Simulation summary

Calculations on C₈H₁₂ClN₃O (P1̄, #2) with r2SCAN+rVV10 yield a mh* (∥ b) of 2.1 mₑ and a hole mass 20° off [111̄] of 12 mₑ.

With r2SCAN+rVV10, we obtain for C₁₂H₁₃ClN₂O (Pmn2₁, #31) a mh* (∥ a) of 1.2 mₑ.

With r2SCAN+U+rVV10, we obtain for VHg₃O₂F₆ (C2/m, #12) a hole mass 19° off [101] of 6.2 mₑ, a mh* (∥ b) of 9.1 mₑ and an effective mass of holes at 24° to the c-axis of 24 mₑ.

Calculations on NaPbCrF6 (P-31c) with r2SCAN+U yield a mh* (ab plane) of 4.1 mₑ and a mh* (∥ c) of 2.3 mₑ.

With r2SCAN+rVV10, we obtain for (C₂H₁₀N₂)(C₄H₂O₄) (P1̄, #2) a hole effective mass at 4° from the normal to the bc plane of 6.1 mₑ, a hole effective mass at 2° from the b axis of 9.3 mₑ and an effective mass of holes at 4° to the c-axis of 22 mₑ.

Calculations on LiBr·H2O (Cmcm) with r2SCAN yield a mh* (∥ b) of 0.78 mₑ, a mh* (∥ c) of 1.9 mₑ and a mh* (∥ a) of 5.1 mₑ.

Calculations on MgSbAsO₆ (P3̄1c, #163) with r2SCAN yield a mh* (ab plane) of 15 mₑ and a mh* (∥ c) of 2.2 mₑ.

With r2SCAN, we obtain for Sr(IO3)2·H2O (C2/c) an effective mass of holes at 5° to the c-axis of 2.0 mₑ, a hole effective mass at 5° from the normal to the bc plane of 4.3 mₑ and a mh* (∥ b) of 7.0 mₑ.

With r2SCAN+rVV10, we obtain for K3LiSe2 (Ibam) a mh* (∥ c) of 1.7 mₑ, a mh* (∥ a) of 17 mₑ and a mh* (∥ b) of 27 mₑ.

Calculations on CmSi3N5 (P212121) with r2SCAN yield a mh* (∥ c) of 2.0 mₑ, a mh* (∥ b) of 3.5 mₑ and a mh* (∥ a) of 12 mₑ.

With r2SCAN, we obtain for Pd₂BaO₃ (I4₁/amd, #141) a mh* (ab plane) of 2.0 mₑ and a mh* (∥ c) of 5.3 mₑ.

With r2SCAN+rVV10, we obtain for TaTl₂Cl₄F₂ (C2/m, #12) a mh* (∥ b) of 2.7 mₑ and a mh* (∥ a) of 3.6 mₑ.

With r2SCAN, we obtain for KInZrF6 (P-31c) a mh* (ab plane) of 3.5 mₑ and a mh* (∥ c) of 1.1 mₑ.

With r2SCAN, we obtain for Cu2MgSiTeSe3 (Cm) a mh* (∥ b) of 0.34 mₑ, a hole mass 10° off the ab-plane normal of 1.1 mₑ and an effective mass of holes at 10° to the a-axis of 4.3 mₑ.

With r2SCAN+U+rVV10, we obtain for CrN₃H₉Br₃ (P1̄, #2) a hole mass 4° off [011̄] of 2.2 mₑ, a hole mass 20° off [11̄1̄] of 4.6 mₑ and a hole mass 27° off [110] of 27 mₑ.

Calculations on C17H15ClO3S (P-1) with r2SCAN+rVV10 yield a hole mass 9° off [11̄0] of 8.1 mₑ and a hole mass 19° off [110] of 18 mₑ.

Calculations on Zn₂CdNa₂O₄ (C2/m, #12) with r2SCAN yield a mh* (∥ b) of 0.80 mₑ, a hole effective mass at 4° from the normal to the bc plane of 19 mₑ and an effective mass of holes at 4° to the c-axis of 25 mₑ.

Calculations on K2TbYTe4 (P2/m) with r2SCAN+rVV10 yield a mh* (∥ a) of 0.38 mₑ, a mh* (∥ b) of 0.38 mₑ and an effective hole mass along the ab-plane normal of 2.2 mₑ.

With r2SCAN, we obtain for K₂Cu₅(OH)₄Cl₈·2H₂O (Pc, #7) a mh* (∥ c) of 4.7 mₑ and a mh* (∥ b) of 7.2 mₑ.

With r2SCAN, we obtain for BaF₄ (R3̄m, #166) a mh* (ab plane) of 25 mₑ and a mh* (∥ c) of 0.37 mₑ.

Calculations on C₈H₁₄CuN₄O₈ (P2₁/c, #14) with r2SCAN+rVV10 yield an effective mass of holes at 7° to the c-axis of 17 mₑ.

Calculations on InSiAs (Imm2, #44) with r2SCAN+rVV10 yield a mh* (∥ a) of 0.10 mₑ, a mh* (∥ c) of 0.44 mₑ and a mh* (∥ b) of 2.1 mₑ.

Calculations on SrSbO₂F (P2₁/m, #11) with r2SCAN yield an effective mass of holes at 2° to the a-axis of 0.55 mₑ, a mh* (∥ b) of 1.1 mₑ and a hole mass 2° off the ab-plane normal of 7.4 mₑ.

With r2SCAN+rVV10, we obtain for NaZn2(SO3)2(OH)·H2O (P-1) a hole mass 5° off [111] of 1.8 mₑ, a hole mass 21° off [11̄0] of 7.0 mₑ and a hole mass 17° off [111̄] of 40 mₑ.

With r2SCAN, we obtain for LiAm3TaO6 (R-3c) a mh* (ab plane) of 16 mₑ and a mh* (∥ c) of 16 mₑ.

With r2SCAN+U, we obtain for CoMgF₄ (I4̄2m, #121) a mh* (ab plane) of 17 mₑ.

With r2SCAN, we obtain for monoclinic lutetium oxide (C2/m, #12) a mh* (∥ c) of 2.0 mₑ, a mh* (∥ b) of 3.2 mₑ and a hole effective mass along a* of 4.5 mₑ.

Calculations on GaFeNiO₄ (P4₁22, #91) with r2SCAN+U yield a mh* (ab plane) of 4.0 mₑ and a mh* (∥ c) of 2.0 mₑ.

With r2SCAN+rVV10, we obtain for AgBr4Cl (P-1) a mh* (∥ a) of 0.74 mₑ, a hole mass 17° off [011] of 17 mₑ and a hole mass 15° off [011̄] of 25 mₑ.

With r2SCAN, we obtain for Bi₂EuO₄Br (P4/mmm, #123) a mh* (ab plane) of 4.4 mₑ and a mh* (∥ c) of 12 mₑ.

Calculations on HgRbICl₂ (Pmmn, #59) with r2SCAN+rVV10 yield a mh* (∥ b) of 1.0 mₑ, a mh* (∥ a) of 2.8 mₑ and a mh* (∥ c) of 3.2 mₑ.

Calculations on HfSc₂Li₂S₆ (C2/m, #12) with r2SCAN yield a mh* (∥ b) of 0.53 mₑ, a mh* (∥ a) of 0.56 mₑ and an effective hole mass along the ab-plane normal of 1.7 mₑ.